Computed values

the 10-cation-layer free-standing (11-20) slab of hexagonal wurtzite AlN (P63mc) (H2O adsorbed on both faces, 4 per 27 Å² on each) was studied in r2SCAN+rVV10 (remark: not checked against measurements), where its average Bader charge of surface OH bonded to 1 cation equals -0.83 e and its Bader charge averaged over surface H2O species that bind no cation equals -0.03 e.